Calculated properties

Task: estimate the GFN1-xTB (tight binding) result for B2PN (P4/mmm) (remark: doubtful: the cell and its end members may not have kept one structure).
Answer: energy of mixing from BP and BN in the Fm-3m structure 364.5 meV/atom

Task: estimate the DFT-PBE result for B4P3N (Pm-3m, #221) (remark: doubtful: the cell and its end members may not have kept one structure).
Answer: energy of mixing from BP and BN in the Fm-3m structure 284.0 meV/atom